Calculated properties

1. a-InGaZnO4 cooled at a rate of 270 × 10¹² K/s, Ga atom (bonded to 4 O at 1.78 to 1.90 Å), sample 8, generated by quenching, no defect introduced: LAK on r²SCAN geometries (remark: such values missed their lab check; a learned potential made the glass) quadrupole coupling C_Q of ⁷¹Ga 24.8 MHz
2. In-Ga-Zn oxide (amorphous, 2:1:1 metal atomic ratio), Ga atom (bonded to 4 O; 2.43 Å from the defect) at interstitial H (charge +1; as a hydroxyl; nearest metals Zn at 2.3 Å, Ga at 2.4 Å, Zn at 2.9 Å, Zn at 3.0 Å and In at 3.0 Å): LAK on r²SCAN geometries (remark: such values missed their lab check; a learned potential made the glass; the structure isn't a minimum in HSE06; the sign means little, as η is near 1) quadrupole coupling C_Q of ⁷¹Ga -10.2 MHz
3. amorphous In-Ga-Zn oxide (In:Ga:Zn = 1:3:2), Ga atom (bonded to 4 O; 3.26 Å from the defect) at an O vacancy holding one H (charge +1; as H on metal; the missing O was bonded to 2 In and 1 Ga; nearest metals Ga at 1.8 Å, In at 2.1 Å, In at 2.2 Å, Ga at 3.1 Å and Ga at 3.2 Å): HSE06 on r²SCAN geometries (remark: such values missed their lab check; a learned potential made the glass) quadrupole coupling C_Q of ⁷¹Ga 21.6 MHz
4. amorphous In-Ga-Zn oxide (In:Ga:Zn = 1:2:1), Ga atom (bonded to 4 O; 3.17 Å from the defect) at an O vacancy holding two H (charge +2; as one H on metal and a hydroxyl; the missing O was bonded to 2 In, 1 Ga and 1 Zn; nearest metals Zn at 2.0 Å, Ga at 2.1 Å, In at 2.5 Å, In at 2.9 Å and Ga at 3.2 Å): HSE06 on r²SCAN geometries (remark: such values missed their lab check; a learned potential made the glass) quadrupole coupling C_Q of ⁷¹Ga -22.2 MHz
5. In-Ga-Zn oxide (amorphous, 2:2:1 metal atomic ratio), Ga atom (bonded to 4 O at 1.82 to 1.91 Å) (the higher in coupling of 2 such), sample 6, generated by quenching, no defect introduced: r2SCAN (remark: such values missed their lab check; a learned potential made the glass) quadrupole coupling C_Q of ⁷¹Ga 24.9 MHz, field-gradient asymmetry η 0.65
6. In-Ga-Zn oxide (amorphous, 1:3:6 metal atomic ratio), Ga atom (neighbours O at 1.80, 1.89 and 1.89 Å; H at 1.60 Å; nearest metal Zn at 3.04 Å; 1.6 Å from the defect) at an O vacancy holding two H (charge +2; as one H on metal and a hydroxyl; the missing O was bonded to 1 Ga and 3 Zn; nearest metals Ga at 1.7 Å, Zn at 2.0 Å, Zn at 2.1 Å, Zn at 2.4 Å and Ga at 3.3 Å): HSE06 on r²SCAN geometries (remark: such values missed their lab check; a learned potential made the glass; includes a lasting rearrangement of the glass) quadrupole coupling C_Q of ⁷¹Ga -20.3 MHz, field-gradient asymmetry η 0.37
7. non-crystalline In-Ga oxide of metal composition In:Ga = 3:1, Ga atom (bonded to 4 O; 2.95 Å from the defect) at interstitial H (charge +1; as a hydroxyl; nearest metals In at 2.7 Å, In at 2.8 Å, In at 2.8 Å, Ga at 3.0 Å and In at 3.2 Å): LAK on r²SCAN geometries (remark: such values missed their lab check; a learned potential made the glass; includes a lasting rearrangement of the glass) quadrupole coupling C_Q of ⁷¹Ga 17.7 MHz
8. amorphous In-Ga oxide (In:Ga = 1:2), Ga atom (bonded to 5 O; 3.62 Å from the defect) at interstitial H (charge -1; as a hydroxyl; nearest metals In at 2.6 Å, In at 2.7 Å, Ga at 2.9 Å, Ga at 3.0 Å and Ga at 3.2 Å): r2SCAN (remark: such values missed their lab check; a learned potential made the glass; metals trap two of the electrons, and in HSE06 such forms are almost never as stable as charge +1; includes a lasting rearrangement of the glass) quadrupole coupling C_Q of ⁷¹Ga 17.8 MHz, field-gradient asymmetry η 0.47
9. In-Ga-Zn oxide (amorphous, 1:1:2 metal atomic ratio), Ga atom (bonded to 4 O at 1.84 to 1.91 Å), sample 3, generated by quenching, no defect introduced: r²SCAN with semicore states (remark: such values missed their lab check; a learned potential made the glass; the sign means little, as η is near 1) quadrupole coupling C_Q of ⁷¹Ga -12.9 MHz
10. amorphous Ga2O3, Ga atom (bonded to 5 O; 3.71 Å from the defect) at interstitial H (charge -1; as H on metal; nearest metals Ga at 1.6 Å, Ga at 2.8 Å, Ga at 2.9 Å, Ga at 3.0 Å and Ga at 3.2 Å): r2SCAN (remark: such values missed their lab check; a learned potential made the glass; usually not the lowest form at this charge; the sign means little, as η is near 1) quadrupole coupling C_Q of ⁷¹Ga 19.5 MHz, field-gradient asymmetry η 0.98
11. In-Ga-Zn oxide (amorphous, 3:2:1 metal atomic ratio), Ga atom (bonded to 4 O; 3.72 Å from the defect) at an O vacancy (charge 0; the missing O was bonded to 2 In and 1 Ga; nearest metals In at 1.7 Å, In at 1.8 Å, Ga at 2.4 Å, In at 3.0 Å and Ga at 3.4 Å): r2SCAN (remark: such values missed their lab check; a learned potential made the glass; the sign means little, as η is near 1) quadrupole coupling C_Q of ⁷¹Ga -12.2 MHz, field-gradient asymmetry η 0.97
12. amorphous In-Ga-Zn oxide (In:Ga:Zn = 1:1:4), Ga atom (bonded to 4 O; 3.65 Å from the defect) at an O vacancy (charge +2; the missing O was bonded to 1 In and 3 Zn; nearest metals Zn at 1.9 Å, Zn at 2.1 Å, In at 2.2 Å, Zn at 2.5 Å and Zn at 3.6 Å): LAK on r²SCAN geometries (remark: such values missed their lab check; a learned potential made the glass) quadrupole coupling C_Q of ⁷¹Ga -13.4 MHz
13. non-crystalline Ga-Zn oxide of metal composition Ga:Zn = 1:5, Ga atom (bonded to 5 O at 1.87 to 2.08 Å), sample 1, generated by quenching, no defect introduced: r²SCAN with semicore states (remark: such values missed their lab check; a learned potential made the glass) quadrupole coupling C_Q of ⁷¹Ga 9.8 MHz
14. non-crystalline Ga-Zn oxide of metal composition Ga:Zn = 1:1, Ga atom (bonded to 4 O; 1.79 Å from the defect) at an O vacancy (charge +2; the missing O was bonded to 1 Ga and 2 Zn; nearest metals Ga at 1.8 Å, Zn at 2.1 Å, Zn at 2.2 Å, Ga at 3.2 Å and Zn at 3.5 Å): r2SCAN (remark: such values missed their lab check; a learned potential made the glass; the sign means little, as η is near 1) quadrupole coupling C_Q of ⁷¹Ga 28.7 MHz, field-gradient asymmetry η 0.97
15. non-crystalline Ga-Zn oxide of metal composition Ga:Zn = 2:1, Ga atom (bonded to 4 O; 2.39 Å from the defect) at an O vacancy (charge +2; the missing O was bonded to 3 Ga; nearest metals Ga at 2.4 Å, Ga at 2.5 Å, Ga at 2.6 Å, Ga at 2.8 Å and Zn at 3.0 Å): LAK on r²SCAN geometries (remark: such values missed their lab check; a learned potential made the glass; includes a lasting rearrangement of the glass) quadrupole coupling C_Q of ⁷¹Ga -18.3 MHz
16. In-Ga-Zn oxide (amorphous, 3:1:1 metal atomic ratio), Ga atom (bonded to 4 O; 3.32 Å from the defect) at an O vacancy holding one H (charge +1; as H on metal; the missing O was bonded to 2 In and 1 Ga; nearest metals Ga at 1.6 Å, In at 2.2 Å, In at 2.6 Å, In at 3.2 Å and In at 3.6 Å): LAK on r²SCAN geometries (remark: such values missed their lab check; a learned potential made the glass; the sign means little, as η is near 1) quadrupole coupling C_Q of ⁷¹Ga -13.3 MHz
17. non-crystalline In-Ga oxide of metal composition In:Ga = 1:1, Ga atom (bonded to 4 O; 3.58 Å from the defect) at interstitial H (charge -1; as H on metal; nearest metals Ga at 1.5 Å, In at 1.9 Å, In at 3.1 Å, Ga at 3.2 Å and Ga at 3.2 Å): HSE06 on r²SCAN geometries (remark: such values missed their lab check; a learned potential made the glass; usually not the lowest form at this charge) quadrupole coupling C_Q of ⁷¹Ga 34.9 MHz
18. amorphous In-Ga-Zn oxide (In:Ga:Zn = 2:3:1), Ga atom (bonded to 6 O; to 5 O without the defect; 3.72 Å from the defect) at an O vacancy holding one H (charge +1; as H on metal; the missing O was bonded to 1 In and 2 Ga; nearest metals Ga at 1.7 Å, In at 2.0 Å, Ga at 2.8 Å, Ga at 2.9 Å and Ga at 3.3 Å): HSE06 on r²SCAN geometries (remark: such values missed their lab check; a learned potential made the glass) quadrupole coupling C_Q of ⁷¹Ga -15.8 MHz
19. amorphous Ga-Zn oxide (Ga:Zn = 5:1), Ga atom (bonded to 5 O at 1.84 to 2.14 Å), defect-free, quenched sample 1: HSE06 on r²SCAN geometries (remark: such values missed their lab check; a learned potential made the glass; the sign means little, as η is near 1) quadrupole coupling C_Q of ⁷¹Ga 15.5 MHz
20. amorphous In-Ga-Zn oxide (In:Ga:Zn = 4:2:3), Ga atom (bonded to 5 O; 3.59 Å from the defect) at an O vacancy (charge +2; the missing O was bonded to 1 In, 1 Ga and 1 Zn; nearest metals Zn at 2.0 Å, Ga at 2.5 Å, In at 2.5 Å, Zn at 3.2 Å and Ga at 3.6 Å): HSE06 on r²SCAN geometries (remark: such values missed their lab check; a learned potential made the glass) quadrupole coupling C_Q of ⁷¹Ga 20.3 MHz
21. non-crystalline Ga-Zn oxide of metal composition Ga:Zn = 1:2, Ga atom (bonded to 5 O at 1.89 to 2.12 Å), sample 1, generated by quenching, no defect introduced: r2SCAN (remark: such values missed their lab check; a learned potential made the glass) quadrupole coupling C_Q of ⁷¹Ga -23.6 MHz, field-gradient asymmetry η 0.62
22. In-Ga-Zn oxide (amorphous, 2:1:2 metal atomic ratio), Ga atom (bonded to 4 O; 3.50 Å from the defect) at an O vacancy holding one H (charge -1; as H on metal; the missing O was bonded to 2 In, 1 Ga and 1 Zn; nearest metals Zn at 1.9 Å, In at 2.0 Å, In at 2.5 Å, Ga at 2.6 Å and Zn at 3.2 Å): r2SCAN (remark: such values missed their lab check; a learned potential made the glass; metals trap two of the electrons, and in HSE06 such forms are almost never as stable as charge +1) quadrupole coupling C_Q of ⁷¹Ga 9.4 MHz, field-gradient asymmetry η 0.70